Computed values

rev-vdW-DF2 run on AlH3(N(CH3)3) adsorbed on Al/Sc-terminated Al3Sc(111) precovered with 7.7 Br per nm², 1.16 nm² cell (remark: an adsorbed state may be short-lived; only a state on top of the layer, and a chemisorbed one may have been missed; it may split as it lands) finished: length of the Al–N bond in the adsorbed state = 2.06 angstrom, length of the C–N bond in the adsorbed state = 1.48 angstrom, length of the Al–H bond in the adsorbed state = 1.61 angstrom